At the r²SCAN level, the In-Ga-Sn compound In8Ga3Sn4 (P-4m2) shows a shortest Ga–Sn distance of 2.96 Å, a shortest In–Ga distance of 2.96 Å and a minimum In–In interatomic distance of 3.27 Å. At the r²SCAN level, the Ca-Mg-Sn compound Ca2Mg3Sn4 (Cmce) shows a shortest Mg–Sn distance of 2.82 Å and a shortest Ca–Sn distance of 3.46 Å. At the r2SCAN+rVV10 level, Na2LiGaI4 (sodium lithium gallium iodide) (P2/m) shows a shortest Li–I distance of 3.09 Å, a shortest Na–I distance of 3.14 Å and a shortest Ga–I distance of 3.22 Å. At the r²SCAN level, the Ni-Cu-Al compound Ni2CuAl (I4/mmm) shows a shortest Ni–Al distance of 2.47 Å and a shortest Ni–Cu distance of 2.47 Å. According to r2SCAN+rVV10, C3H6N4O3 (C2/c) has a shortest H–N distance of 1.01 Å and a shortest C–O distance of 1.23 Å. At the r²SCAN level, Li2AgPaSe4 (lithium silver protactinium selenide) (P2/m) shows a shortest Li–Se distance of 2.67 Å, a shortest Pa–Se distance of 2.70 Å and a shortest Ag–Se distance of 2.79 Å. At the r²SCAN level, ZrTaGa2 (Pnma) shows a minimum Ga–Ga interatomic distance of 2.58 Å, a shortest Ta–Ga distance of 2.71 Å and a shortest Zr–Ga distance of 2.80 Å. According to r2SCAN+U, RbK2CeBr6 (P21/c) has a shortest Ce–Br distance of 2.90 Å, a shortest K–Br distance of 3.30 Å and a shortest Rb–Br distance of 3.30 Å. At the r²SCAN level, Ag2InGa2 (C2/m) shows a minimum Ga–Ga interatomic distance of 2.55 Å, a shortest Ag–Ga distance of 2.65 Å and a shortest Ag–In distance of 2.92 Å. At the r²SCAN level, the Sc-Cu-In compound ScCu2In (P6_3/mmc) shows a minimum Cu–Cu interatomic distance of 2.50 Å, a shortest Cu–In distance of 2.65 Å and a shortest Sc–Cu distance of 2.76 Å. At the r2SCAN+rVV10 level, F8OSb2 (P2/c) shows a shortest Sb–O distance of 1.83 Å and a shortest Sb–F distance of 1.84 Å. At the r²SCAN level, La3Y4S8 (lanthanum yttrium sulfide) (C2/m) shows a shortest Y–S distance of 2.76 Å and a shortest La–S distance of 2.85 Å. At the r²SCAN level, the Zr-Co compound Zr3Co2 (C2/m) shows a shortest Zr–Co distance of 2.55 Å. At the r2SCAN+rVV10 level, NbV2Se2S4 (P3m1) shows a shortest V–S distance of 2.39 Å and a shortest Nb–Se distance of 2.57 Å. At the r²SCAN level, Ca2Pd4Sn3Bi (P-4m2) shows a shortest Pd–Sn distance of 2.59 Å, a shortest Pd–Bi distance of 2.77 Å and a shortest Ca–Pd distance of 3.45 Å. According to r2SCAN+rVV10, K2[B(OH)3](C2O4) (Pnma) has a shortest H–O distance of 0.98 Å, a shortest C–O distance of 1.25 Å, a shortest B–O distance of 1.36 Å and a shortest K–O distance of 2.67 Å. At the r2SCAN+rVV10 level, K4SnCl6 (potassium tin chloride) (R-3c) shows a shortest Sn–Cl distance of 2.81 Å and a shortest K–Cl distance of 3.11 Å. At the r²SCAN level, the Mg-Au compound MgAu3 (P6_3/mmc) shows a minimum Au–Au interatomic distance of 2.87 Å and a shortest Mg–Au distance of 2.90 Å. At the r²SCAN level, the Ca-Pd-Zn compound CaPdZn (P-62m) shows a shortest Pd–Zn distance of 2.67 Å and a shortest Ca–Pd distance of 2.93 Å. At the r²SCAN level, CoNiAs4 (cobalt nickel arsenide) (P2/m) shows a shortest Co–As distance of 2.31 Å and a shortest Ni–As distance of 2.36 Å. According to r2SCAN+rVV10, CaLa5Se6 (calcium lanthanum selenide) (C2/m) has a shortest Ca–Se distance of 2.95 Å and a shortest La–Se distance of 3.02 Å. According to r²SCAN, RaMgCr2O8 (P-3m1) has a shortest Cr–O distance of 1.63 Å, a shortest Mg–O distance of 2.06 Å and a shortest Ra–O distance of 2.90 Å. According to r2SCAN+rVV10, C13H19ClGeN2 (P-1) has a shortest H–C distance of 1.08 Å, a shortest N–C distance of 1.34 Å, a shortest N–Ge distance of 1.93 Å and a shortest Ge–Cl distance of 2.40 Å. According to r²SCAN, the Ca-Ag-Au compound Ca4Ag3Au2 (P-3m1) has a minimum Ag–Ag interatomic distance of 2.87 Å, a shortest Ag–Au distance of 2.95 Å, a shortest Ca–Au distance of 2.99 Å and a shortest Ca–Ag distance of 3.07 Å.